According to PBEsol on HSE06 geometries, interstitial Ru in diamond cubic Si (Fd-3m) (charge -1, spin 1/2, about D2d symmetry, nucleus: Si with 4 Si at 2.35 to 2.38 Å and 1 Ru at 2.68 Å, 2.68 Å from the atom with the most spin, mean of 2 alike) has a net spin within the atom's Voronoi cell of 0.004 electrons.